## ZrS₂/CuGaP₂Se₆ heterostructure (monolayer on polar monolayer), (√3×√3)R30° on (1×1), polar layer strained to fit, with ZrS₂ on its Cu-free face and its dipole pointing away from that face
rev-vdW-DF2 results
remark: not checked against measurements
electrostatic potential step (vacuum above minus below): -0.450 V

## WSe₂/CuBiP₂Se₆ heterostructure (monolayer on polar monolayer), 2×2/1×1 stacking, polar layer strained to match, polarization pointing toward WSe₂ on its Cu side
optB86b-vdW results
remark: not checked against measurements
electrostatic potential step (vacuum above minus below): 0.347 V

## GaS/CuGaP₂Se₆ heterostructure (monolayer on polar monolayer), (√3×√3)R30° on (1×1), polar layer strained to fit, with GaS on its Cu-free face and its dipole pointing away from that face
rev-vdW-DF2 results
remark: not checked against measurements
electrostatic potential step (vacuum above minus below): -0.326 V

## InTe monolayer with the GaSe structure on polar monolayer Ga₂Se₃ with the α-In₂Se₃ structure, √3×√3 on 2×2 cells, rotated by 30°, the polar layer strained to fit, the polar layer's dipole away from GaSe-type InTe, which lies on its sixfold side
HSE06-D3(BJ) on r²SCAN+rVV10 geometries results
remark: not checked against measurements
electrostatic potential step (vacuum above minus below): -1.329 V